compound & symmetry & case & functional & remark & top optical phonon [cm⁻¹] \\
\hline
tetragonal FePtPd$_6$ & P4/mmm, #123 & - & MACE-MPA-0 (machine-learned potential) & without LO-TO splitting & 210 \\
tetragonal LiFe$_2$ZnAs$_2$ & P4mm, #99 & uniaxial [001] strain of +2% & MACE-MPA-0 (machine-learned potential) & without LO-TO splitting & 364 \\